DFT results

With r²SCAN+rVV10, we obtain for P42/nmc-phase Hf₀.₅Zr₀.₅O₂ (tetragonal) (on a (001) polar-phase template at -2% epitaxial strain, in its own energetically favored orientation, one Hf₁₆Zr₁₆O₆₄ quasirandom configuration) an average dynamical charge of Hf, Born (transverse) of 5.32 e, an average dynamical charge of Zr, Born (transverse) of 5.40 e and an average dynamical charge of O, Born (transverse) of -2.68 e.
Calculations on polar orthorhombic (Pca21) HfO2 ((101) film at +2% biaxial strain) with r²SCAN+rVV10 yield an average dynamical charge of Hf, Born (transverse) of 5.21 e and an average dynamical charge of O, Born (transverse) of -2.60 e.